Computed values

| formula | space group | case | theory | γ_surf [J/m^2] |
|---|---|---|---|---|
| monoclinic La4SbO4I | C2/m | (001)-oriented surface | r2SCAN | 0.6 |